Ga4SbAs3 [P-43m] was studied in r2SCAN and r2SCAN+rVV10, where its ε_inf equals 13.0, its vibrational part of the static dielectric constant equals 1.81, its refractive index n equals 3.60, its birefringence equals 0.000, its below-gap reflectance equals 0.320 and its electronic dipole polarizability equals 36.6 Å³ per formula unit.